DFT results

Ag<sub>4</sub>WO<sub>4</sub> [I4/mmm], (001)-oriented surface, 7.3 Å thick layer / HSE06@PBE / ionization energy 5.4 eV